Computed values

| Formula | Space group | Functional | Result |
|---|---|---|---|
| BaNi3Sb2 | C2/m | r²SCAN | shortest Ni–Ni bond length 2.29 Å; dNN(Ni–Sb) 2.44 Å; dNN(Ba–Sb) 3.49 Å |
| TlUSeS2 | Pmmn | r²SCAN+rVV10 | spin splitting between the valence band edges 0.01 eV; CBM offset between the two spin channels 0.87 eV |
| monoclinic TaNiS3 | P21/m, #11 | r²SCAN+rVV10 | Ta quadrupolar coupling constant CQ (absolute value) 1299 MHz; Ta NQR frequency ν_NQR (highest line) 273 MHz |
| orthorhombic Ca5Sn2Te2 | Cmce, #64 | r²SCAN+rVV10 | density of states effective mass for electrons 7.0 m_0; effective density of states for electrons at T = 300 K 4.6e+20 per cm³; energy separation to the next conduction band 0.00 eV; mh 2.5 m_0; mh* (DOS) 4.5 m_0; NV (300 K) 2.4e+20 per cm³ |
| tetragonal Ca2Pd4InGe3 | P-4m2, #115 | r²SCAN | N(EF) 0.45 per eV per atom |
| trigonal NaTlSrF6 | P-31c, #163 | r²SCAN | energy separation between the two highest valence bands 0.00 eV |
| orthorhombic Ba3Mg4Pd4 | Immm, #71 | r²SCAN | dNN(Mg–Pd) 2.80 Å; dNN(Ba–Pd) 3.26 Å |
| BaGe2S5 | Fd-3m | HSE06 | calculated bandgap energy 3.36 eV |